Computed values

Task: estimate the r2SCAN+rVV10 result for the reaction Mg-O + HF → Mg-F + H-O of one molecule with one Mg-O bond in amorphous-phase MgAl2O4 (one representative site: d(Mg–O) = 2.32 Å, attacked Mg neighbors 6 O, leaving O neighbors 2 Al + 2 Mg, ∠Mg–O–X = 84°, 91°, 134° from this bond) (remark: a learned potential made the glass; other bonds change too; the molecule falls apart with no barrier).
Answer: change in zero-point energy on reaction (from the free molecule and the empty glass) 0.12 eV

Q: What does harmonic transition-state theory on optB88-vdW//rev-vdW-DF2 give for N2H4* decomposition to NH2NH* and H* on the (10-15) face of ruthenium carrying 1.8 acetylacetonate groups per square nanometer (1.69 nm² cell, acac: acetylacetonate) (remark: the same calculation in rev-vdW-DF2 missed its lab check on clean surfaces' barriers)?
A: The log10 of the forward rate coefficient in s⁻¹ at 200 °C is 5.3, the log10 of the forward rate coefficient in s⁻¹ at 300 °C is 6.6, the log10 of the forward rate coefficient in s⁻¹ at 400 °C is 7.6 and the lg(k_rev/s⁻¹) at 300 °C, site-normalised, unit coverages is 4.8.

Q: What does HSE06 ΔSCF on r2SCAN geometries give for a Ti_Hf-Y_Hf pair in ordered Hf0.5Zr0.5O2 (Pc) (polar orthorhombic phase, Hf and Zr in alternate (001) planes, charge -1, atom: O with 1 Ti at 1.82 Å, 1 Zr at 2.24 Å and 1 Y at 2.34 Å, 1.8 Å from the defect) (remark: such values missed their lab check)?
A: The oxygen 1s core-electron binding energy minus its value at the same site in the defect-free lattice is -0.17 eV and the ΔE_B(O 1s) relative to the perfect-crystal O site average is -0.41 eV.

Task: estimate the optB86b-vdW on r2SCAN geometries result for Fe impurity in Nb4N3 (I4/mmm) (Δμ_i ≤ 0 and vacancy E_f ≥ 0 as the only bounds on the rich limits, no limits from other compounds) (remark: not checked against measurements).
Answer: Q_int (equilibrium, Nb-rich, from the most stable site) 3.77 eV and Q_int (equilibrium, N-rich, from the most stable site) 5.78 eV

Task: estimate the RPBE ΔSCF on r2SCAN+rVV10 geometries result for a C atom (bonded to 3 H and N; one of 2 alike) of intact adsorbed HNMe2 on clean, distorted cubic TaN(100) surface (surface coverage 0.65 nm⁻²) (remark: its lab check passed, but had no case like this; the thin slab distorts; the surface is metastable, as it has a lower form; the slab is probably too thin, so it may be 0.4 eV off).
Answer: E_B(C 1s) (E_F = 0, calibrated to one experimental line) 286.88 eV

Task: estimate the PBEsol on HSE06 geometries result for Te on O's site in monoclinic HfO2 (P21/c) (charge -1, spin 1/2, on the O site with 3 Hf at a mean 2.08 Å, about C1 symmetry, nucleus: Hf with 7 O at 2.04 to 2.28 Å, 3.03 Å from the atom with the most spin) (remark: hardly checked against measurements for such a metal; the orbital term is left out, and may be large; the isotropic part lacks core polarization).
Answer: isotropic hyperfine coupling constant of ¹⁷⁷Hf -12.3 MHz and ¹⁷⁷Hf anisotropic hyperfine parameter b (A∥ = a + 2b) 5.72 MHz

Task: estimate the r2SCAN meta-GGA result for an O atom (bonded to 3 Ga; 2.65 Å from the defect) at an O vacancy (charge +2; the missing O was bonded to 4 Ga; nearest metals Ga at 2.1 Å, Ga at 2.1 Å, Ga at 2.3 Å, Ga at 2.4 Å and Ga at 3.1 Å) in Ga2O3 with an amorphous structure (remark: such values missed their lab check; a learned potential made the glass).
Answer: electric quadrupole coupling constant C_Q of the O-17 nucleus 6.04 MHz and EFG asymmetry parameter η 0.27

Task: estimate the HSE06 on r2SCAN geometries result for a Zn atom (with a share of the trapped electrons; neighbours O at 1.98, 2.10 and 2.16 Å; nearest metal Zn at 2.37 Å; 3.68 Å from the defect) at interstitial H (charge -1; as a hydroxyl; nearest metals Ga at 2.3 Å, Zn at 2.4 Å, Ga at 2.6 Å, Ga at 2.7 Å and Zn at 2.8 Å) in gallium zinc oxide (amorphous, 1 Ga per 2 Zn) (remark: such values missed their lab check; a learned potential made the glass; it may ionize in a larger cell; metals trap two of the electrons, and in HSE06 such forms are almost never as stable as charge +1).
Answer: ⁶⁷Zn quadrupole coupling constant (C_Q) -23.1 MHz and EFG asymmetry parameter η 0.58

Q: What does RPBE on r2SCAN+rVV10 geometries give for a shorted capacitor of polar (Pca21) HfO2 (001) between Ti-ended TiN(111) electrodes (8 cation planes thick, rock-salt TiN strained to fit the film, abrupt single-domain model, polarization counted from cubic fluorite, with 1/2 O removed for each outermost cation at its top interface) (remark: not checked against measurements)?
A: The ΔE (P_up state minus P_down state) is 0.01 J/m2.

Q: What does optB86b-vdW give for a parallel-oriented InS-on-ZrSe2 heterobilayer (GaSe-type InS), AbC-AbbA (registry given bottom first, anions in caps, strained to a shared lattice constant a) (remark: not checked against measurements)?
A: The valence-band maximum (VBM) vs. vacuum above the slab is -5.861 eV and the CBM vs. vacuum (top surface) is -5.305 eV.

Task: estimate the rev-vdW-DF2 result for the band of the O-H stretch of OH bonded to two Al (2 modes per cell) at the reacting site before the step O-H* + (O)2HfCl2* → (O)3HfCl* + HCl (earlier: HfCl4 binds at O-H and loses Cl as HCl, then the grafted group loses Cl as HCl to another O-H) on hydroxylated α-Al2O3(0001) slab bearing 15.3 bridging OH per square nanometer of surface (simulation cell of 1.4 nm²).
Answer: mean bond distance of the stretching bonds 0.973 Å

Q: What does r2SCAN+rVV10 on r2SCAN geometries give for one impact of a neutral 15 eV Ar atom on amorphous SiO2 grafted with 4.1 Si-CH3 per nm² (incident along the normal, aimed at a point 0.1 Å from the highest Si atom, on a line that passes 1.28 Å from H 1.7 Å above the top and 1.40 Å from C 0.8 Å above the top, slab at 0 K, at the moment of the greatest force on the projectile) (remark: not checked against measurements; one trajectory, not a mean; a learned potential made the glass)?
A: The potential energy with respect to the substrate at rest and the projectile at infinite separation is 8.16 eV.

Q: What does r2SCAN on HSE06 geometries give for a Li_Al-V_N pair in wurtzite AlN (charge 0, spin 1/2, about Cs symmetry, nucleus: N with 4 Al at 1.85 to 1.91 Å, 1.85 Å from the atom with the most spin, mean of 2 alike, the higher in isotropic coupling's size of 2 such) (remark: in a test radical the isotropic part was over 25% off the all-electron value)?
A: The isotropic part of the nitrogen-14 hyperfine tensor is 7.20 MHz and the ¹⁴N anisotropic hyperfine constant b (A∥ = a + 2b) is 1.70 MHz.

Q: What does r2SCAN meta-GGA give for an O vacancy in a stack of amorphous Ta2O5 between TiN(001) electrodes with 5.2 more O per nm² (6.8 Å from the electrode's outer plane at interface 2, in the amorphous Ta2O5, at a site bonded to 2 Ta, 8.6×10¹³ per cm²) (remark: one site in one model)?
A: The defect charge state with E_F aligned to the electrode Fermi level is 2 e, the Bader electrons gained by the electrode from the defect is 0.58 and the minimum Ta–Ta separation across the vacancy is 3.78 Å.

Q: What does B3LYP-D4/C-PCM with no outer waters give for the triply charged cation [Rh(NH3)4(H2O)2]³⁺ in water (octahedral coordination, spin singlet)?
A: The highest harmonic vibrational frequency is 3789 cm⁻¹.

Q: What does DD-PBE0 on HSE06 geometries give for a V_O-V_Y pair in cubic Y2O3 (Ia-3) (charge -2, spin 1/2, on the Y site with 6 O at a mean 2.28 Å, about C1 symmetry, nucleus: Y with 5 O at 2.20 to 2.35 Å, with the most spin)?
A: The Voronoi spin population of the atom is 0.282 electrons.

Q: What does PBE0-D3(BJ)/SMD//B3LYP-D4 give for the aqueous cleavage of the Ge-O bond of Ge(GeH3)2(OH)-OGeH3 (a cluster model of germanium's native oxide) by H2O2 (keeping its O-O bond) (3 further explicit waters, etchant at 1 mol/L, associative path) (remark: this method missed its lab check)?
A: The Gibbs free energy of the reactant complex relative to the separated reactants at 25 °C is 10.9 kJ mol⁻¹, the Gibbs energy change from the separated reactants to the first intermediate (adduct) at 25 °C is 83.9 kJ mol⁻¹, the second-intermediate free energy referenced to the free reactants (adduct, 25 °C) is 78.5 kJ mol⁻¹, the relative Gibbs energy of transition state 3 (Ge-O cleavage and 2 H transfers, separated reactants = 0, 25 °C) is 81.5 kJ mol⁻¹ and the Gibbs free energy of the product complex relative to the separated reactants at 25 °C is 18.1 kJ mol⁻¹.

Task: estimate the LDA on r2SCAN+rVV10 geometries result for a t-Hf0.5Zr0.5O2 (101) slab in vacuum (P42/nmc, 6 cation layers) (indexed on a 3.6 × 3.6 × 5.2 Å cell, Hf and Zr in alternate planes, with 2 H2O taken up on each face, doped with 2 Gd for Hf and 1 O vacancy per 45 Å² cell, dopants in the second cation layer at the face with the higher vacuum level before doping) (remark: the same calculation in r2SCAN+rVV10 missed its lab check; includes a lasting rearrangement of the host; includes a move of the O vacancy to the surface).
Answer: segregation energy relative to the film center (negative if favorable) -0.026 eV per Gd

Task: estimate the transition-state theory on r2SCAN+rVV10 result for a single Ge adatom on bare TiC(100) (remark: this method missed its lab check on barriers; only a scale, as the barrier is under 3 kT).
Answer: rate constant k_hop(400 °C) per path, easiest direction 1.3e+11 s⁻¹

Q: What does r2SCAN+rVV10 give for wurtzite Al0.75Sc0.25N with Ca on 8.33% of the cation sites and Ti on 8.33% of the cation sites (stress-free, one quasi-random Al28Sc12Ti4Ca4N48 cell, uniform polarization reversal through the layered hexagonal structure)?
A: The mean anion displacement between the two polarization states, relative to the cations is 1.027 Å and the path-averaged dynamical charge of the anion is -3.07 e.

Q: What does r2SCAN-D4//ωB97X-D3(BJ) give for the gas-phase dissociative ionization e⁻ + MnCp(CO)(PH3) → MnCp(CO) + PH3⁺ + 2 e⁻ (remark: not checked against measurements; a ground state's spin is unsure)?
A: The 0 K thermochemical threshold energy is 10.70 eV.

Task: estimate the ωB97M-V//r2SCAN+rVV10 result for NF3 on hydroxylated wurtzite-phase ZnO(0001) carrying 5.6 μ-OH groups per nm² (coverage 0.92 per nm², reacted: split into NO (with O from the surface, on O) and 3 × F (on Zn), 3 F-N bonds opened) (remark: not checked against measurements; the slab has an unscreened polarization field; other products may be lower).
Answer: energy of reactive adsorption from the gas phase, negative for exothermic adsorption -6.08 eV

Q: What does RPBE on r2SCAN geometries give for Au on N's site in MoN (Pnma) (remark: not checked against measurements; the perfect host can distort, which makes this less sure)?
A: The dissolution energy of Au with bulk Au and N2 as reference states is 6.38 eV.

Q: What does ωB97X-D3(BJ) give for the gas-phase reaction MoCp2 + Si(NH2)(OSiH3)3 → MoH(NHSi(OSiH3)3)Cp2 (second reactant: a molecular model of an amino group on oxide; surface modeled: silicon oxynitride)?
A: The Hirshfeld charge on Mo in the product is 0.49 e.

Q: What does optB88-vdW//rev-vdW-DF2 give for IrCp(CO)2 adsorbed on Ir(111) precovered with 1.2 (Cp) per nm² (A = 1.61 nm²) (remark: the same calculation in rev-vdW-DF2 missed its lab check on clean surfaces; an adsorbate's ring lies on the surface, and has nearly left its metal)?
A: The ΔE_ads (negative for stable adsorption) is -3.29 eV and the coverage-induced change in adsorption energy from the clean surface (positive if weaker) is 0.16 eV.

Task: estimate the PW6B95-D3(BJ)//ωB97X-D3(BJ) result for the gas-phase proton-transfer reaction Si(CH3)(OH)3 + H2O → Si(OH)4 + CH4.
Answer: ΔH_rxn at 298 K -115.2 kJ mol⁻¹

Task: estimate the binary-encounter-Bethe (BEB) theory on Hartree-Fock orbitals with an ωB97M-V threshold result for gaseous XeF4 (name: xenon tetrafluoride) (remark: not checked against measurements).
Answer: electron collisional ionisation rate coefficient in a Maxwellian plasma with kT_e = 2 eV 1.9e-17 m³/s and electron collisional ionisation rate coefficient in a Maxwellian plasma with kT_e = 3 eV 2.9e-16 m³/s

Task: estimate the r2SCAN meta-GGA result for nitrogen vacancy near the SiO2/GaN(1-100) interface (1.7 Å into the GaN from interface 1, at a site bonded to 4 Ga, Fermi level at the VBM of GaN, against N2 molecules) (remark: one site in one model; includes a wider rearrangement of the stack; not checked against measurements).
Answer: defect formation energy in charge state +3 1.21 eV and defect formation energy in charge state -1 6.05 eV

Task: estimate the r2SCAN+rVV10//rev-vdW-DF2 result for the reaction Cu(Me-amd)* → Cu* + Me-amd* on Al-terminated θ-CuAl2(001) (Me-amd: N,N'-dimethylacetamidinate) (remark: the same calculation in rev-vdW-DF2 missed its lab check; the saddle has no imaginary mode on a rigid slab).
Answer: energy barrier for the surface reaction from the adsorbed initial state 0.35 eV and apparent activation barrier, referenced to the gas-phase reactant -4.48 eV

Q: What does PBEsol on rescaled r2SCAN geometries give for S trapped at a vacancy of Si in ZrSi2 (Cmcm) (the lowest of the inequivalent Si sites, S next to 8 Si and 4 Zr, including the vacancy's formation, S taken from H2S with release of H2, removed Si referred to the pure element) (remark: not checked against measurements)?
A: The heat of solution without zero-point correction is 0.70 eV and the energy of dissolution (r2SCAN ZPVE included) is 0.60 eV.

Task: estimate the HSE06-D3(BJ)//r2SCAN+rVV10 result for the etch step Br2(g) → Br (on 1 Ge) + Br (on 1 O) (Br2 breaking its Br-Br bond) on bare rutile GeO2(110) slab (in-plane cell area of 1.07 nm²) (remark: sensitive to the slab's thickness).
Answer: calculated band gap of the thin slab before the reaction step, including surface states 3.49 eV, E_HOMO − E_vac of the slab before reaction -9.17 eV, vacuum-aligned LUMO level of the starting slab -5.68 eV and calculated electronic gap of the thin slab model with surface-bound products, counting surface states 2.60 eV

Q: What does HSE06 on r2SCAN geometries give for an O atom (bonded to 1 Ga and 2 Zn; 1.67 Å from the defect) at interstitial H (charge -1; as a hydroxyl; nearest metals Zn at 2.3 Å, Zn at 2.4 Å, In at 2.5 Å, Zn at 2.7 Å and Ga at 2.8 Å) in amorphous 5:1:3 indium-gallium-zinc oxide (remark: such values missed their lab check; a learned potential made the glass; the structure isn't a minimum in HSE06; it may ionize in a larger cell; metals trap two of the electrons, and in HSE06 such forms are almost never as stable as charge +1; includes a lasting rearrangement of the glass)?
A: The electric quadrupole coupling constant C_Q of the O-17 nucleus is 3.83 MHz.